Crystal	Symmetry	Case	Theory	Remark	Result	measured
Ag2AuSb	I4/mmm, tetragonal	-	DFT-r2SCAN	-	density 11.43 g/cm³; energy above competing phases 102 meV/atom; cohesive energy 2.88 eV/atom; states at Fermi level 0.33 per eV per atom	-
GaAlSe3	Pnma, orthorhombic	-	r2SCAN+rVV10	-	shear modulus 22 GPa; Young's modulus 57 GPa	-
LaBi2Te4I	P3m1, trigonal	(01-13) surface	r2SCAN+rVV10	-	surface energy 0.4 J/m²	-
HgZn2Te3	Cc, monoclinic	(101) surface	DFT-r2SCAN	-	surface energy 0.2 J/m²	-
ordered SrThAs1.5P0.5	R-3m, rhombohedral	-	r2SCAN+rVV10	-	formation energy -1.6 eV per atom	-
Gd2MgSiO6	P21/c, monoclinic	-	DFT-HSE06	-	theoretical least direct gap 7.07 eV; theoretical band gap with spin-orbit coupling 6.76 eV	-
rhombohedral bismuth telluride	-	-	DFT-HSE06	-	theoretical band gap 0.9 eV	band gap = 0.15 eV (0 K)
K2Ba3Ta2W2O15	P-3m1, trigonal	-	DFT-HSE06	-	theoretical band gap 4.2 eV	-
PrTiN2	Pmmn	-	DFT-r2SCAN	-	bulk modulus 177 GPa	-
Cs3LuHf2Ge3TeO16	Cm, monoclinic	(010) surface	DFT-r2SCAN	perhaps lowered by a distortion	surface energy 1.0 J/m²	-
Rb2Tl2PdSn2Te9	Fmmm, orthorhombic	-	r2SCAN+rVV10	-	bulk modulus 24 GPa	-
Th4OsCSb2	P-3m1	-	DFT-r2SCAN	-	volume 27 Å³ per atom	-
V5ReSi2	P-4m2	-	DFT-r2SCAN	-	logarithmic mean energy of the phonons that couple in r2SCAN 29.9 meV; product of λ and the phonons' mean square energy in r2SCAN 315 meV²	-
Ir3InB	Pm-3m, cubic	(310) surface	DFT-r2SCAN	-	work function 5.0 eV	-
Cu3ScS4	I-42m, tetragonal	(110) surface	DFT-r2SCAN	-	surface energy 0.5 J/m²	-
Ge4As2Te7	R3m, rhombohedral	-	r2SCAN+rVV10	-	density 6.22 g/cm³; energy above competing phases 25 meV/atom; cohesive energy 3.07 eV/atom; states at Fermi level 0.03 per eV per atom	Ge4As2Te7 (trigonal, R-3m): density = 6.3 g/cm³ (X-ray density)